Calculated properties

monoclinic HfO2 (P21/c), N on O's site next to interstitial Li, charge -1, spin 1/2, on the O site with 4 Hf at a mean 2.20 Å, about C1 symmetry, nucleus: O with 4 Hf at 2.10 to 2.27 Å, 2.22 Å from the atom with the most spin by DD-PBE0 on HSE06 geometries (remark: this charge is never the stable one) => ¹⁷O isotropic hyperfine coupling constant -9.66 MHz, A_dip(¹⁷O) (A∥ = A_iso + 2A_dip) -7.80 MHz, Voronoi spin population of the atom 0.082 electrons
alpha-alumina (R-3c, #167), Mg_Al–Mg_Al, charge -1, spin 1/2, about C1 symmetry, nucleus: O with 3 Al at 1.84 to 1.92 Å and 1 Mg at 2.13 Å, 2.55 Å from the atom with the most spin by PBEsol on HSE06 geometries => ¹⁷O isotropic hyperfine coupling constant -4.43 MHz, A_dip(¹⁷O) (A∥ = A_iso + 2A_dip) -10.0 MHz, ¹⁷O NQCC 3.21 MHz, Voronoi spin population of the atom 0.060 electrons
monoclinic zirconia, F_O–Fᵢ, charge +1, spin 1/2, on the O site with 3 Zr at a mean 2.09 Å, about C1 symmetry, nucleus: O with 3 Zr at 2.06 to 2.16 Å, 2.45 Å from the atom with the most spin by DD-PBE0 on HSE06 geometries => ¹⁷O isotropic hyperfine coupling constant -20.6 MHz, A_dip(¹⁷O) (A∥ = A_iso + 2A_dip) -17.6 MHz, ¹⁷O NQCC -1.37 MHz, Voronoi spin population of the atom 0.103 electrons
ordered Hf₀.₅Zr₀.₅O₂ (Pc, #7), Y_Hf center, polar orthorhombic phase, Hf and Zr in alternate (001) planes, charge 0, spin 1/2, about C1 symmetry, nucleus: O with 1 Hf at 2.02 Å, 1 Zr at 2.14 Å and 1 Y at 2.43 Å, 2.36 Å from the atom with the most spin by PBEsol on HSE06 geometries (remark: a lower, rearranged state exists; the defect's images may have set the spin's place) => ¹⁷O isotropic hyperfine coupling constant -22.7 MHz, A_dip(¹⁷O) (A∥ = A_iso + 2A_dip) -46.9 MHz, ¹⁷O NQCC -4.58 MHz, Voronoi spin population of the atom 0.308 electrons